Simulation summary

When Y3CrO6 [No. 148] (temperature: 300, grain: 20) is calculated with Boltzmann equation in r2SCAN (remark: without scattering by spins), the mean lattice thermal conductivity at 300 K by the Boltzmann equation in r2SCAN is 13.07 W/(m K), the lattice thermal conductivity in its worst direction at 300 K by the Boltzmann equation in r2SCAN is 11.42 W/(m K), the ratio of the best direction's lattice thermal conductivity to the worst's at 300 K by the Boltzmann equation in r2SCAN is 1.22 and the mean lattice thermal conductivity in r2SCAN at 300 K in grains of 20 nm is 3.61 W/(m K). When SiSeS [P21/c] is calculated with r2SCAN+D4, the lattice thermal conductivity in r2SCAN with dispersion forces at 300 K in the best direction is 6.0 W/(m K). We ran HSE06 on TlPbCuAs2S5 [P-1] and found that its computed least direct gap is 2.35 eV, its density is 5.20 g/cm³ and its energy above competing phases is 8 meV/atom. In the lab, TlPbCuAs2S5 (P-1) shows a density of 5.71 g/cm³ (wallisite). When Nb8V [No. 139] is calculated with r2SCAN, the ratio of the second-greatest to the greatest of the three principal plasma energies is 0.84, the share of sunlight that a flat surface absorbs is 31 %, the transmittance of daylight through a film 10 nm thick is 20 %, the plasmonic quality −ε1/ε2 at 633 nm is 0.20, the reflectance at 633 nm is 58 % and the contrast of the reflectance between polarisations at 633 nm is 0 points.